Computed values

r2SCAN run on ordered Sr0.25Ca0.75Ni2 [R3m] finished: product of resistivity and electron mean free path along the least favourable axis = 16.4 ×10⁻¹⁶ Ω m², transport spin polarisation = 1 %
r2SCAN run on MoGaGe [Fdd2] finished: product of resistivity and electron mean free path along the least favourable axis = 15.7 ×10⁻¹⁶ Ω m²
r2SCAN run on Ca2AgZn4Si3 [P-4m2] finished: product of resistivity and electron mean free path along the least favourable axis = 51.1 ×10⁻¹⁶ Ω m²
r2SCAN run on ordered Ta2.5Nb2.5Mo [C2/m] finished: product of resistivity and electron mean free path along the least favourable axis = 7.14 ×10⁻¹⁶ Ω m²
r2SCAN run on La6CoRhPt2 [R3] finished: product of resistivity and electron mean free path along the least favourable axis = 29.9 ×10⁻¹⁶ Ω m²
r2SCAN run on Ba4AgInO [Cmcm] finished: product of resistivity and electron mean free path along the least favourable axis = 65.8 ×10⁻¹⁶ Ω m², transport spin polarisation = 2 %
r2SCAN run on Ta2Ga2Al [C2/c] finished: product of resistivity and electron mean free path along the least favourable axis = 19.8 ×10⁻¹⁶ Ω m²
r2SCAN run on SrTiIr2Al [I-4m2] finished: product of resistivity and electron mean free path along the least favourable axis = 22.7 ×10⁻¹⁶ Ω m²
r2SCAN run on Y4Fe4In [C2/m] finished: product of resistivity and electron mean free path along the least favourable axis = 38.2 ×10⁻¹⁶ Ω m²
r2SCAN run on V4Rh4Pt5 [I4/m] finished: product of resistivity and electron mean free path along the least favourable axis = 22.0 ×10⁻¹⁶ Ω m²
r2SCAN run on Er5S7 [C2/m] finished: product of resistivity and electron mean free path along the least favourable axis = 293 ×10⁻¹⁶ Ω m²
r2SCAN run on VNi2Ir2 [C2/m] finished: product of resistivity and electron mean free path along the least favourable axis = 8.92 ×10⁻¹⁶ Ω m², transport spin polarisation = 3 %
r2SCAN run on SrZn5 [Pnma] finished: product of resistivity and electron mean free path along the least favourable axis = 20.5 ×10⁻¹⁶ Ω m²
r²SCAN+rVV10 run on Ca3Y3MgTe8 [R-3m] finished: product of resistivity and electron mean free path along the least favourable axis = 53.0 ×10⁻¹⁶ Ω m²
r2SCAN run on Sr4Pd4Si3 [C2/c] finished: product of resistivity and electron mean free path along the least favourable axis = 49.8 ×10⁻¹⁶ Ω m²
r2SCAN run on Ag2AuGa8 [C2/m] finished: product of resistivity and electron mean free path along the least favourable axis = 17.2 ×10⁻¹⁶ Ω m²
r2SCAN run on Ca2Cu4GeSb3 [P-4m2] finished: product of resistivity and electron mean free path along the least favourable axis = 53.0 ×10⁻¹⁶ Ω m²
r2SCAN run on SrIrAlSi2 [I-4m2] finished: product of resistivity and electron mean free path along the least favourable axis = 42.0 ×10⁻¹⁶ Ω m²
r2SCAN run on HfPd4Au2 [P1] finished: product of resistivity and electron mean free path along the least favourable axis = 28.2 ×10⁻¹⁶ Ω m²
r2SCAN run on Zr4TiBi [C2/c] finished: product of resistivity and electron mean free path along the least favourable axis = 44.3 ×10⁻¹⁶ Ω m²
r2SCAN run on La2FeNi3As4 [P-4m2] finished: product of resistivity and electron mean free path along the least favourable axis = 59.1 ×10⁻¹⁶ Ω m²
r2SCAN run on Ca2Cu4GaGe3 [P-4m2] finished: product of resistivity and electron mean free path along the least favourable axis = 15.1 ×10⁻¹⁶ Ω m²
r2SCAN run on ScTi2Fe9 [R-3m] finished: product of resistivity and electron mean free path along the least favourable axis = 43.5 ×10⁻¹⁶ Ω m², transport spin polarisation = 15 %
r2SCAN run on MnIr3Zn2 [Cmmm] finished: product of resistivity and electron mean free path along the least favourable axis = 36.5 ×10⁻¹⁶ Ω m²